First-principles data

F on C's site next to Mg on Si's site in 4H-SiC (P63mc) (4H polytype, charge 0, spin 1/2, on the hexagonal site of C and the quasi-cubic site of Si, about C1 symmetry, nucleus: Si with 4 C at 1.88 to 1.89 Å, 2.92 Å from the atom with the most spin) was studied in PBEsol on HSE06 geometries (remark: this charge is never the stable one; the isotropic part lacks core polarization), where its ²⁹Si a_iso equals -33.0 MHz and its b(²⁹Si) (A∥ = a + 2b) equals -2.13 MHz.

Si on N's site next to Si on N's site in beta-Si3N4 (P63/m) (charge -1, spin 1/2, on the N site with 3 Si at a mean 1.73 Å and the N site with 3 Si at a mean 1.73 Å, about C1 symmetry, nucleus: Si with 4 N at 1.70 to 1.77 Å, 2.99 Å from the atom with the most spin) was studied in r²SCAN on HSE06 geometries (remark: this charge is never the stable one; the isotropic part lacks core polarization), where its ²⁹Si a_iso equals -50.7 MHz and its b(²⁹Si) (A∥ = a + 2b) equals -2.91 MHz.

Within DD-PBE0 on HSE06 geometries, Au on Si's site next to Sb on Si's site in diamond cubic Si (Fd-3m) (charge +1, spin 1/2, about Cs symmetry, nucleus: Si with 4 Si at 2.35 to 2.36 Å, 3.77 Å from the atom with the most spin, mean of 2 alike) (remark: the ground state is unsure; the isotropic part lacks core polarization) is found to have a ²⁹Si a_iso of -16.5 MHz and a b(²⁹Si) (A∥ = a + 2b) of -4.47 MHz.

Within HSE06, O on N's site next to Si on B's site in h-BN (P63/mmc) (at the measured lattice, charge +1, spin 1/2, about Cs symmetry, nucleus: Si with 2 N at 1.68 Å and 1 O at 1.75 Å, part of the defect and with the most spin) (remark: the isotropic part lacks core polarization) is found to have a ²⁹Si a_iso of -1094 MHz and a b(²⁹Si) (A∥ = a + 2b) of -62.4 MHz.

Within PBEsol on HSE06 geometries, Mn on the Si site in disilicon dinitride oxide (Cmc2₁, orthorhombic) (charge -1, spin 2, about C1 symmetry, nucleus: Si with 1 O at 1.63 Å and 3 N at 1.68 to 1.73 Å, 2.96 Å from the atom with the most spin) (remark: the isotropic part lacks core polarization) is found to have a ²⁹Si a_iso of -5.99 MHz and a b(²⁹Si) (A∥ = a + 2b) of -0.63 MHz.

Within DD-PBE0 on HSE06 geometries, Si on the Hf site adjacent to Y on the Hf site in hafnon (hafnium(IV) silicate) (charge -2, spin 1/2, about C1 symmetry, nucleus: Si with 3 O at 1.70 to 1.75 Å, part of the defect and with the most spin) (remark: the isotropic part lacks core polarization) is found to have a ²⁹Si a_iso of -2473 MHz and a b(²⁹Si) (A∥ = a + 2b) of -53.6 MHz.

Ga on Si's site next to interstitial H in zinc-blende SiGe (F-43m) (an ordered alloy, charge -1, spin 1/2, about Cs symmetry, nucleus: Si with 1 H at 1.58 Å and 3 Ge at 2.37 Å, with the most spin) was studied in HSE06 (remark: this charge is never the stable one; probably depends on the cell's size; the isotropic part lacks core polarization), where its ²⁹Si a_iso equals -77.1 MHz and its b(²⁹Si) (A∥ = a + 2b) equals -17.1 MHz.

Within DD-PBE0 on HSE06 geometries, Ga on the Si site adjacent to Sn on the Si site in α-quartz silicon(IV) oxide (charge 0, spin 1/2, about C1 symmetry, nucleus: Si with 4 O at 1.59 to 1.62 Å, 3.34 Å from the atom with the most spin) (remark: the isotropic part lacks core polarization) is found to have a ²⁹Si a_iso of 0.58 MHz and a b(²⁹Si) (A∥ = a + 2b) of -0.41 MHz.

Al on Zr's site next to Si on Zr's site in monoclinic ZrO2 (P21/c) (charge 0, spin 1/2, about C1 symmetry, nucleus: Si with 4 O at 1.64 to 1.66 Å, part of the defect, 2.89 Å from the atom with the most spin) was studied in r²SCAN on HSE06 geometries (remark: a lower, rearranged state exists; the isotropic part lacks core polarization), where its ²⁹Si a_iso equals 19.8 MHz and its b(²⁹Si) (A∥ = a + 2b) equals -0.56 MHz.

F on the O site adjacent to the Zr vacancy in zircon-type ZrSiO₄ (charge 0, spin 1/2, about C1 symmetry, nucleus: Si with 4 O at 1.60 to 1.69 Å, 1.69 Å from the atom with the most spin) was studied in PBEsol on HSE06 geometries (remark: this charge is never the stable one; the isotropic part lacks core polarization), where its ²⁹Si a_iso equals 29.2 MHz and its b(²⁹Si) (A∥ = a + 2b) equals -0.67 MHz.